DD-RSH-CAM gives arsenic on the boron site in Al7BN8 (No. 8) (ordered phase of the alloy) (remark: this charge state isn't settled) a distance from the As atom to its nearest neighbour, N (charge +2) of 1.81 Å, a displacement of the As atom from the lattice site (charge +2) of 0.05 Å, a distance from the As atom to its nearest neighbour, N (charge 0) of 1.89 Å, a displacement of the As atom from the lattice site (charge 0) of 0.05 Å, a distance from the As atom to its nearest neighbour, N (charge -2) of 1.96 Å and a displacement of the As atom from the lattice site (charge -2) of 0.40 Å.
HSE06 gives arsenic on the aluminum site in ordered Sc0.125Al0.875N (No. 8) (ordered compound, not a random alloy, Wyckoff site 2a, 4 × N at d_avg = 1.91 Å) a distance from the As atom to its nearest neighbour, N (charge +2) of 1.79 Å, a displacement of the As atom from the lattice site (charge +2) of 0.01 Å, a distance from the As atom to its nearest neighbour, N (charge 0) of 1.88 Å, a displacement of the As atom from the lattice site (charge 0) of 0.07 Å, a distance from the As atom to its nearest neighbour, N (charge -2) of 2.00 Å and a displacement of the As atom from the lattice site (charge -2) of 0.49 Å.
HSE06 gives As on Al's site in YAl3N4 (Cm) (an ordered alloy, on the 2a site with 4 N neighbours at a mean 1.96 Å) a distance from the As atom to its nearest neighbour, N (charge -3) of 1.97 Å, a displacement of the As atom from the lattice site (charge -3) of 0.72 Å, a distance from the As atom to its nearest neighbour, N (charge -4) of 2.07 Å and a displacement of the As atom from the lattice site (charge -4) of 0.88 Å.
DD-RSH-CAM gives arsenic on the gallium site in wurtzite gallium mononitride (No. 186) (remark: this charge state isn't settled) a distance from the As atom to its nearest neighbour, N (charge +2) of 1.82 Å, a displacement of the As atom from the lattice site (charge +2) of 0.01 Å, a distance from the As atom to its nearest neighbour, N (charge 0) of 1.91 Å and a displacement of the As atom from the lattice site (charge 0) of 0.02 Å.
DD-RSH-CAM gives As on In's site in InAl7N8 (Cm) (an ordered alloy) a distance from the As atom to its nearest neighbour, N (charge +2) of 1.80 Å, a displacement of the As atom from the lattice site (charge +2) of 0.01 Å, a distance from the As atom to its nearest neighbour, N (charge 0) of 1.89 Å and a displacement of the As atom from the lattice site (charge 0) of 0.04 Å.
DD-RSH-CAM predicts that arsenic on the silicon site in sinoite (disilicon dinitride oxide) has a distance from the As atom to its nearest neighbour, N (charge -4) of 1.94 Å and a displacement of the As atom from the lattice site (charge -4) of 1.33 Å.